DFT results

According to RPBE//rev-vdW-DF2, Si₂H₆(ads) → SiH₃SiH₂(ads) + H(ads) on NbSi₂(101̄2) (Si termination, Cl precoverage 9.1 nm⁻²) (A = 1.53 nm²) (remark: the surface itself rearranges; the layer rearranges into a lower form than its reference; the layer rearranges into a higher form than its reference, and a lower one may exist; an adsorbed state may be short-lived; the layer has a lower arrangement that the search missed; counts from the reactant's rearranged layer; the top may be too high, as its layer is in a higher form than the reactant's; the search may have missed a lower arrangement of the layer; may include a further rebuilding of the surface; the barrier may be far too high, as the top wasn't joined to the reactant; getting through the layer probably has a higher barrier; no saddle, as the path falls straight to the products) has a maximum of the proposed path's energy profile (separately adsorbed products set to zero) of 1.15 eV.